First-principles data

Task: estimate the r2SCAN meta-GGA result for a (001) slab of Sc3Cu4Au [P4/mmm].
Answer: surface energy 1.61 J/m²

Task: estimate the r2SCAN meta-GGA result for a (023) slab of Zr4BN2 [Cmcm].
Answer: surface energy 1.99 J/m²

Task: estimate the r2SCAN meta-GGA result for a (1-12) slab of ordered Hf0.25Zr0.75O2 [P-1].
Answer: surface energy 1.38 J/m²

Q: What does r2SCAN meta-GGA give for a (120) slab of K3TaO4 [Pmn21]?
A: The surface energy is 0.27 J/m².

Task: estimate the r2SCAN meta-GGA result for the (21-34) surface of NaInSe2 [R-3m].
Answer: surface energy 0.37 J/m²

Q: What does r2SCAN meta-GGA give for the (010) surface of Pb8RhTi15O39F [Cm]?
A: The surface energy is 1.73 J/m².

Q: What does r2SCAN+rVV10 give for the (101) surface of Al2GeSe [I-42d] (remark: may be polar)?
A: The surface energy is 1.00 J/m².

Task: estimate the r2SCAN meta-GGA result for a (010) slab of Li4Ti5O12 [C2/c].
Answer: surface energy 1.05 J/m²

Q: What does r2SCAN meta-GGA give for the (110) surface of AgTaO3 [C2/m]?
A: The surface energy is 0.79 J/m².

Q: What does r2SCAN meta-GGA give for a (51-2) slab of Zr3Pt2CuIn2Sb [Cm] (remark: may be polar)?
A: The surface energy is 1.80 J/m².

Task: estimate the r2SCAN meta-GGA result for a (02-21) slab of MgPt2Al2 [P-3m1].
Answer: surface energy 1.30 J/m²

Task: estimate the r2SCAN meta-GGA result for a (110) slab of In14WN16 [Pmn21].
Answer: surface energy 1.39 J/m²

Q: What does r2SCAN meta-GGA give for a (001) slab of Ac2Pd6Si [P4mm]?
A: The surface energy is 0.98 J/m².

Task: estimate the r2SCAN+rVV10 result for a (001) slab of β-dialuminum tritelluride.
Answer: surface energy 0.12 J/m²

Q: What does r2SCAN meta-GGA give for the (111) surface of Heusler Rh2MnGe [Fm-3m]?
A: The surface energy is 1.86 J/m².

Task: estimate the r2SCAN meta-GGA result for a (001) slab of TaNiB2 [Pnma] (spin polarization neglected).
Answer: surface energy 2.95 J/m²

Task: estimate the r2SCAN meta-GGA result for a (110) slab of K3Bi2(AsO4)3 [C2/c] (remark: perhaps lowered by a distortion).
Answer: surface energy 0.61 J/m²

Q: What does r2SCAN+rVV10 give for a (2-1-13) slab of Bi3B4Br5 [R3] (remark: perhaps lowered by a distortion)?
A: The surface energy is 0.29 J/m².

Task: estimate the r2SCAN meta-GGA result for a (101) slab of BiScSiO5 [P21/c].
Answer: surface energy 0.85 J/m²

Q: What does r2SCAN meta-GGA give for a (011) slab of Ag15CuGa8B8O32 [C2] (remark: may be polar)?
A: The surface energy is 0.57 J/m².

Task: estimate the r2SCAN meta-GGA result for a (230) slab of ordered CdTe0.75Se0.25 [Pmn21].
Answer: surface energy 0.25 J/m²

Task: estimate the GGA-PBEsol result for a (101) slab of VSeS [Imma].
Answer: surface energy 0.40 J/m²

Task: estimate the r2SCAN+rVV10 result for a (102) slab of La2O2Te (lanthanum oxytelluride) [I4/mmm].
Answer: surface energy 0.94 J/m²

Q: What does r2SCAN meta-GGA give for a (111) slab of TlBa2TaO6 [Fm-3m] (remark: may be polar)?
A: The surface energy is 1.38 J/m².